First-principles data

At the HSE06 level, a regular O atom (as a self-trapping site) near the interface of amorphous HfO2 on amorphous In3GaZn2O8 (z = 6.2 Å into a-HfO₂ (z = 0 at interface 2), bonding neighbors: 2 Hf) (remark: one site in one model; shallow levels aren't counted) shows a q(EF = E_VBM), a-In₃GaZn₂O₈ of 2 e and a stable charge state at the CBM of amorphous In₃GaZn₂O₈ of 0.00 e.